MgLa₂N₂ (space group No. 139), Fe dopant on a Mg site (FeMg), 1 in 5 by DFT-PBEsol -> density of states within about 0.4 eV of the Fermi level 0.417 states/eV per atom, spin polarisation near the Fermi level -19.33 %, net spin moment of the cell 2.089 μB, largest spin moment on one atom 2.025 μB
Mg₅Zr₄ (space group No. 139) by SevenNet-l3i5 (machine-learned potential) -> lowest optical phonon at the zone centre (negative if imaginary) 109.2 cm⁻¹
GeSH₂ (space group No. 8), neutral S antisite on the Ge site (SGe), 36-atom cell by DFT (LDA) -> net spin moment of the cell 1.991 μB, largest spin moment on one atom 0.774 μB
ZrTiTa₂Si₈ (space group No. 5) by DFT-PBEsol -> density of states within about 0.4 eV of the Fermi level 0.418 states/eV per atom
Ta₂V₃Mo (space group No. 166) by DFT-HSE06 -> density of states within about 0.4 eV of the Fermi level 0.452 states/eV per atom
ordered Sn₁.₅Si₁.₅N₄ (space group No. 174), Bi dopant on a Si site (BiSi), 1 in 6 by PBEsol+D3 (remark: doubtful) -> net spin moment of the cell 0.312 μB, largest spin moment on one atom 0.041 μB
epsilon-FeSi-type nickel monosilicide, Ti dopant on a Ni site (TiNi), 1 in 16 by r²SCAN+rVV10 -> substitution energy -0.3 eV
BaNiGe2 (space group R-3m), (11-20) surface, 8.1 Å film by DFT-r2SCAN -> work function 3.0 eV
HfTa₂Cr₈Al (space group No. 156), Nb dopant on a Ta site (NbTa) (next to 12 Cr, 3 Hf and 1 Ta), 1 in 6 by optPBE-vdW -> density of states within about 0.4 eV of the Fermi level 0.838 states/eV per atom
Pd8In (space group I4/mmm), (110) surface, 5.9 Å film by DFT (LDA) (remark: doubtful: it includes the strain energy of another functional's geometry) -> surface energy 2.2 J/m²
HfZrNb₂N₄ (11-20) surface (space group No. 156), 4.6 Å film by r²SCAN+D3(BJ)-ATM -> surface energy 2.8 J/m²
Ag₄SiSe₄ (010) surface (space group No. 8), 17.6 Å film by DFT-HSE06 -> ionization energy 5.9 eV
Cu₃Sn₂Bi (space group No. 194), In dopant on a Sn site (InSn), 1 in 12 by DFT-HSE06 -> density of states within about 0.4 eV of the Fermi level 0.335 states/eV per atom
Ag₄In₄TeSe₇ (space group No. 1) by DFT-PBEsol -> formation energy -0.3 eV per atom
Cs₂CaClI₃ (010) surface (space group No. 71), 12.1 Å film by DFT-PBEsol -> calculated band gap 4.0 eV
Sr₂Au (space group No. 58), neutral interstitial Sr (Srᵢ), 24-atom cell by DFT-r2SCAN -> density of states within about 0.4 eV of the Fermi level 0.727 states/eV per atom